DFT results

Compound & System & Theory & Remark & Shear domain wall energy γ$_{DW}$ from the Frenkel-Kontorova model [eV/nm] & Tensile DW energy (FK model) [eV/nm] & Domain wall width w$_{tensile}$ (FK model) [nm] \\
\hline
GaSe-type GaTe in a parallel bilayer, interlayer slip from the AbbA BccB to the AbbA CaaC stacking & bottom-up stacking notation, uppercase anions & DFT (LDA) & not checked against measurements & 0.786 & 1.265 & 5.87 \\